Calculated properties

clean rutile GeO2(110), ordered monolayer of the alcohol C10H5F17O (R-OH → RO* + H*, R = 1H,1H,2H,2H-perfluorodecyl, H* on a surface anion), 2.8 molecules per nm², 1 per cell | rev-vdW-DF2 (remark: not checked against measurements; sensitive to the slab's thickness) | reaction energy per molecule (from the uncoated surface and the gas, negative if favourable): -2.11 eV | reaction energy per area (from the uncoated surface and the gas, negative if favourable): -5.9 eV/nm²
OH-terminated 4H-SiC(0001), one OH per outermost Si atom, ordered monolayer of the silanetriol C11H27NO3Si (O-H* + R-Si(OH)3 → O-Si(OH)2R* + H2O, R = 11-aminoundecyl), 3.49 molecules per nm², 2 per cell | r2SCAN+rVV10 on rev-vdW-DF2 geometries (remark: not checked against measurements; on the hexagonally stacked one of this polytype's two terraces; the silanes aren't cross-linked) | reaction energy per molecule (from the uncoated surface and the gas, negative if favourable): -1.36 eV
clean TiN(100), ordered monolayer of the carboxylic acid C19H38O2 (R-COOH → RCOO* + ½ H2, R = octadecyl), 3.2 molecules per nm², 2 per cell | optB88-vdW on rev-vdW-DF2 geometries (remark: not checked against measurements) | reaction energy per molecule (from the uncoated surface and the gas, negative if favourable): -4.39 eV
bare (0001)-oriented cobalt surface, ordered monolayer of the carboxylic acid C12H25NO2 (R-COOH → RCOO* + ½ H2, R = 11-aminoundecyl), 4.76 molecules per nm², 1 per cell | rev-vdW-DF2 (remark: not checked against measurements) | reaction energy per molecule (from the uncoated surface and the gas, negative if favourable): -2.02 eV | reaction energy per area (from the uncoated surface and the gas, negative if favourable): -9.6 eV/nm² | work function of the uncoated surface: 5.23 eV
clean NiAl(110), ordered monolayer of the amine C4H11N (R-NH2 → RNH2*, R = butyl), 3.46 molecules per nm², 2 per cell | rev-vdW-DF2 (remark: not checked against measurements) | reaction energy per molecule (from the uncoated surface and the gas, negative if favourable): -1.13 eV | reaction energy per area (from the uncoated surface and the gas, negative if favourable): -3.9 eV/nm² | work function of the uncoated surface: 4.91 eV
bare (110)-oriented molybdenum surface, ordered monolayer of the thiol C6HF5S (R-SH → RS* + ½ H2, R = pentafluorophenyl), 4.09 molecules per nm², 2 per cell | rev-vdW-DF2 (remark: not checked against measurements) | reaction energy per molecule (from the uncoated surface and the gas, negative if favourable): -2.68 eV | reaction energy per area (from the uncoated surface and the gas, negative if favourable): -11.0 eV/nm² | work function of the uncoated surface: 4.85 eV
clean rutile SnO2(110), ordered monolayer of the carboxylic acid C13H10O2 (R-COOH → RCOO* + H*, R = biphenyl-4-yl, H* on a surface anion), 4.66 molecules per nm², 2 per cell | optB88-vdW on rev-vdW-DF2 geometries (remark: not checked against measurements; sensitive to the slab's thickness; not every molecule is bonded to the surface; protons moved, so the layer isn't quite the equation's product) | reaction energy per molecule (from the uncoated surface and the gas, negative if favourable): -2.87 eV
bare (111)-oriented iridium surface, ordered monolayer of the alcohol C18H38O (R-OH → RO* + ½ H2, R = octadecyl), 4.49 molecules per nm², 2 per cell | rev-vdW-DF2 (remark: not checked against measurements; a thicker slab probably binds a little more strongly) | reaction energy per molecule (from the uncoated surface and the gas, negative if favourable): -1.48 eV | reaction energy per area (from the uncoated surface and the gas, negative if favourable): -6.6 eV/nm²
clean AlN(10-10), ordered monolayer of the thiol C6H5F9S (R-SH → RS* + H*, R = 1H,1H,2H,2H-perfluorohexyl, H* on a surface anion), 2.16 molecules per nm², 1 per cell | optB88-vdW on rev-vdW-DF2 geometries (remark: not checked against measurements) | reaction energy per molecule (from the uncoated surface and the gas, negative if favourable): -3.84 eV
clean rutile TiO2(110), ordered monolayer of the sulfonic acid C10H5F17O3S (R-SO3H → RSO3* + H*, R = 1H,1H,2H,2H-perfluorodecyl, H* on a surface anion), 3.49 molecules per nm², 2 per cell | optB88-vdW on rev-vdW-DF2 geometries (remark: not checked against measurements; sensitive to the slab's thickness) | reaction energy per molecule (from the uncoated surface and the gas, negative if favourable): -3.02 eV
bare Ni(111), ordered monolayer of the thiol C12H23F3S (R-SH → RS* + ½ H2, R = 12,12,12-trifluorododecyl), 3.85 molecules per nm², 1 per cell | optB88-vdW on rev-vdW-DF2 geometries (remark: not checked against measurements) | reaction energy per molecule (from the uncoated surface and the gas, negative if favourable): -3.00 eV
adsorbate-free α-Al2O3(1-102), ordered monolayer of the carboxylic acid C13H26O2 (R-COOH → RCOO* + H*, R = dodecyl, H* on a surface anion), 4.11 molecules per nm², 1 per cell | rev-vdW-DF2 (remark: not checked against measurements) | reaction energy per molecule (from the uncoated surface and the gas, negative if favourable): -3.92 eV | reaction energy per area (from the uncoated surface and the gas, negative if favourable): -16.1 eV/nm²